DFT results

C2I4O2Pt2 (space group C2/c, No. 15), under 1 GPa by rVV10 => calculated band gap 1.32 eV
C4H12Cl2CoN20 (space group P4nc, No. 104) by BLYP+U => largest atomic spin magnetic moment 2.687 μB